With r²SCAN ΔSCF on r²SCAN+rVV10 geometries, we obtain for a surface Si atom (bonded to 3 O and C; 1.6 Å below the surface's top heavy atom; one of 4 alike) of amorphous SiO2 with 4.1 Si-CH3 per nm² (remark: its lab check passed, but had no case like this; one small patch, and a learned potential made the glass) a core-level Si 2p3/2 binding energy (from the vacuum level, calibrated to one measured line) of 107.43 eV, a core-level Si 2p3/2 binding-energy shift (relative to the substrate's own line) of -0.66 eV, an initial-state part of the Si 2p3/2 shift (relative to the substrate's own line) of -0.60 eV and a final-state (screening) part of the Si 2p3/2 shift (relative to the substrate's own line) of -0.06 eV.
Calculations on a surface Si atom (bonded to 4 Si, and to Hf of the adsorbate; 1.5 Å below the adsorbate-free surface's top heavy atom) beside the adsorbed product of the step HfCp(NMe2)3 → Hf(C5H5)(NMe2)2* + NMe2* on pristine p(2×2)-reconstructed Si(100) with buckled dimers (areal coverage of 0.85 per square nanometer) with HSE06 ΔSCF on r²SCAN+rVV10 geometries (remark: its lab check passed, but had no case like this; the product may have lower forms) yield a core-level Si 2p3/2 binding energy (from the vacuum level of the adsorbate-free surface, calibrated to one measured line) of 104.49 eV and a core-level Si 2p3/2 binding-energy shift (relative to the substrate's own line) of 0.20 eV.
Calculations on a surface Si atom (bonded to 4 Ni and Si, and to Mo of the adsorbate; 0.2 Å above the adsorbate-free surface's top heavy atom) beside reacted MoOCl4 (split into Cl3MoO (on Ni and Si) and Cl (on Si)) on clean NiSi(010) (Pnma setting, b the shortest axis) (areal coverage of 0.89 per square nanometer) with RPBE ΔSCF on r²SCAN+rVV10 geometries (remark: its lab check passed, but had no case like this; the thin slab distorts; the surface is metastable, as it has a lower form; other products may be lower) yield a core-level Si 2p3/2 binding energy (from the Fermi level, calibrated to one measured line) of 98.88 eV and a core-level Si 2p3/2 binding-energy shift (relative to the substrate's own line) of -0.80 eV.
Calculations on a surface Si atom (bonded to F and 3 N; 1.3 Å below the surface's top heavy atom; one of 9 alike) of β-Si3N4(0001) with 6.0 F and 6.0 NH per nm² with HSE06 ΔSCF on r²SCAN+rVV10 geometries (remark: its lab check passed, but had no case like this) yield a core-level Si 2p3/2 binding energy (from the vacuum level, calibrated to one measured line) of 107.52 eV and a core-level Si 2p3/2 binding-energy shift (relative to the substrate's own line) of 0.66 eV.
With r²SCAN ΔSCF on r²SCAN+rVV10 geometries, we obtain for a surface Si atom (bonded to 3 Co and 3 Si, and to Si of the adsorbate; level with the adsorbate-free surface's top heavy atom; one of 2 alike) beside reacted SiH2I2 (split into SiH2 (on Co and Si) and 2 × I (on Co and Si)) on CoSi2(111) without adsorbates, its outer trilayer consisting of one Co plane between two Si planes (areal coverage of 0.91 per square nanometer) (remark: its lab check passed, but had no case like this; other products may be lower) a core-level Si 2p3/2 binding energy (from the Fermi level, calibrated to one measured line) of 99.06 eV, a core-level Si 2p3/2 binding-energy shift (relative to the substrate's own line) of -0.33 eV, an initial-state part of the Si 2p3/2 shift (relative to the substrate's own line) of -0.14 eV and a final-state (screening) part of the Si 2p3/2 shift (relative to the substrate's own line) of -0.19 eV.